First-principles data

r2SCAN gives Ta<sub>5</sub>Ge<sub>3</sub> (tantalum germanide) (#140) a rms displacement at 298 K (Ta, c) of 0.060 Å, a rms displacement at 298 K (Ta, perpendicular to c) of 0.057 Å, a rms displacement at 298 K (Ge, c) of 0.065 Å and a rms displacement at 298 K (Ge, perpendicular to c) of 0.056 Å. r2SCAN gives Ti<sub>3</sub>Ge (titanium germanide) (#82) a rms displacement at 298 K (Ti, c) of 0.077 Å, a rms displacement at 298 K (Ti, perpendicular to c) of 0.076 Å, a rms displacement at 298 K (Ge, c) of 0.068 Å and a rms displacement at 298 K (Ge, perpendicular to c) of 0.076 Å.